a single Cu adatom on bare NiAl(110) by rev-vdW-DF2 (remark: the same calculation in r2SCAN+rVV10 missed its lab check on metal adatoms) -> adsorption energy from the free atom (negative if bound) -3.049 eV